DFT results

- Ti$_{6}$Os$_{7}$Al$_{16}$ [Fm-3m]: r2SCAN DOS at E$_{F}$ 0.55 per eV per atom
- LuNiB$_{4}$ [Pbam]: r2SCAN DOS at E$_{F}$ 0.29 per eV per atom
- TaNbIn [I4mm]: r2SCAN DOS at E$_{F}$ 0.65 per eV per atom
- BaSr$_{2}$RuO$_{6}$ [P2$_{1}$/c]: r2SCAN DOS at E$_{F}$ 0.37 per eV per atom
- Mg$_{3}$Hf$_{2}$In$_{3}$ [Pmmm]: r2SCAN DOS at E$_{F}$ 0.35 per eV per atom
- Ni$_{15}$IrGe$_{4}$ [P4/mmm]: r2SCAN DOS at E$_{F}$ 0.72 per eV per atom
- CaAcRhZn [Amm2]: r2SCAN DOS at E$_{F}$ 0.58 per eV per atom
- Nb$_{12}$CuSn$_{3}$ [Pmmm]: r2SCAN DOS at E$_{F}$ 1.23 per eV per atom
- Zr$_{8}$FeIr$_{3}$ [C222]: r2SCAN DOS at E$_{F}$ 0.79 per eV per atom
- Ce$_{2}$Ni$_{7}$P$_{4}$ [Pmn2$_{1}$]: r2SCAN DOS at E$_{F}$ 0.87 per eV per atom
- ScVPt6 [P4/mmm]: r2SCAN DOS at E$_{F}$ 0.58 per eV per atom
- Sc$_{5}$Zr$_{5}$Ge$_{6}$ [Amm2]: r2SCAN DOS at E$_{F}$ 0.39 per eV per atom